DFT results

A free-standing (101) nanofilm (thickness 1.26 nm) of Ru2Al3 intermetallic (space group I4/mmm, No. 139) (21 atomic planes thick, aluminum outermost on each side, initially 0.58 Å from the aluminum plane beneath) was studied in RPBE on rescaled r2SCAN geometries (remark: not checked against measurements), where its formation energy per atom relative to the bulk compound at 0 K (chemical potential of excess atoms taken from aluminum metal) equals 0.211 eV/atom and its surface energy per nominal area at 0 K (excess atoms referenced to Al metal) equals 1.54 J m-2.
Within DFT (r2SCAN), a free-standing 0.62 nm diameter [0001] nanowire of Pt2Al3 (space group P-3m1) (10 atoms per repeat, as Al6Pt4) (remark: not checked against measurements) is found to have an energy ΔE above the bulk crystalline phase (T = 0 K) of 1.146 eV/atom and an excess energy normalized by the nominal surface area at 0 K of 1.80 J m-2.
An isolated [110] wire in vacuum, 0.47 nm in diameter, of AuAl2 intermetallic (space group Fm-3m, No. 225) (4 atoms/cell, cell formula Al3Au) was studied in DFT (r2SCAN) (remark: not checked against measurements; partly reconstructed from the ideal cut), where its formation energy per atom relative to the bulk compound at 0 K (chemical potential of excess atoms taken from aluminum metal) equals 1.296 eV/atom and its surface energy per nominal area at 0 K (excess atoms referenced to Al metal) equals 1.34 J m-2.
A free-standing 0.93 nm diameter [001] nanowire of ZrSi2 (space group Cmcm) (15 atoms per repeat, as Zr5Si10) was studied in RPBE on rescaled r2SCAN geometries (remark: not checked against measurements; partly reconstructed from the ideal cut), where its energy ΔE above the bulk crystalline phase (T = 0 K) equals 0.781 eV/atom and its excess energy normalized by the nominal surface area at 0 K equals 1.72 J m-2.
A free-standing (100) nanofilm (thickness 1.86 nm) of ScAl intermetallic (space group Pm-3m, No. 221) (11-atomic-layer slab with two Al-terminated surfaces) was studied in PBEsol on rescaled r2SCAN geometries (remark: not checked against measurements), where its formation energy per atom relative to the bulk compound at 0 K (chemical potential of excess atoms taken from aluminum metal) equals 0.161 eV/atom and its surface energy per nominal area at 0 K (excess atoms referenced to Al metal) equals 1.27 J m-2.
A free-standing (111) nanofilm (thickness 3.1 nm) of titanium silicide TiSi2 (space group Fddd, No. 70) (a < b < c, 50 atomic layers thick, both surfaces Si-terminated, cut 0.28 Å above the next Si plane) was studied in RPBE on rescaled r2SCAN geometries (remark: not checked against measurements; partly reconstructed from the ideal cut), where its energy per atom relative to the bulk crystal at 0 K (excess atoms referenced to diamond-structure Si) equals 0.098 eV/atom and its 0 K surface excess energy per nominal area with a diamond-cubic silicon reservoir for off-stoichiometric atoms equals 1.70 J m-2.
A free-standing (111) nanofilm (thickness 0.74 nm) of molybdenum silicide Mo3Si (space group Pm-3n, No. 223) (11-atomic-layer slab with two Si-terminated surfaces) was studied in RPBE on rescaled r2SCAN geometries (remark: not checked against measurements), where its energy per atom relative to the bulk crystal at 0 K (excess atoms referenced to diamond-structure Si) equals 0.583 eV/atom and its 0 K surface excess energy per nominal area with a diamond-cubic silicon reservoir for off-stoichiometric atoms equals 2.33 J m-2.
Within PBEsol on rescaled r2SCAN geometries, a free-standing (101) nanofilm (thickness 1.27 nm) of Os2Al3 intermetallic (space group I4/mmm, No. 139) (21 atomic planes thick, aluminum outermost on each side, initially 0.59 Å from the aluminum plane beneath) (remark: not checked against measurements) is found to have a formation energy per atom relative to the bulk compound at 0 K (chemical potential of excess atoms taken from aluminum metal) of 0.255 eV/atom and a surface energy per nominal area at 0 K (excess atoms referenced to Al metal) of 1.91 J m-2.